Computed values

| crystal | space group | functional | conduction-band effective mass [mₑ] |
|---|---|---|---|
| AlIn<sub>2</sub>Ga<sub>9</sub>Se<sub>12</sub> | P31m | LDA | 0.09 |